PET-OMat-S (machine-learned potential) gives cubic Hf2CuGa intermetallic (Fm-3m, cubic) a shear modulus (Hill average) of 38.73 GPa, a Young's modulus (Hill average) of 105.5 GPa, an elastic constant C11 of 149.8 GPa, an elastic constant C12 of 115.2 GPa, an elastic constant C44 of 65.81 GPa and a Poisson's ratio (Hill average) of 0.361.

AM05 gives Sr_Na in tetragonal sodium lithium chromium oxide NaLi2CrO4 (I-42m, tetragonal) (1 out of 4) a net spin moment of the cell of 5 μB and a largest spin moment on one atom of 1.125 μB.

r2SCAN+rVV10 gives Ga_Si (site 1 of 2) in y-Y2Si2O7 (1 out of 8) a net spin moment of the cell of 1 μB and a largest spin moment on one atom of 0.144 μB.

PET-OMat-S (machine-learned potential) predicts that neutral La_Co (4-fold site) in tetragonal lanthanum cobalt platinum arsenide La2Co3PtAs4 (P-4m2, tetragonal) (vs. pure elements, 30 atoms/cell) has a formation energy of 0.3 eV.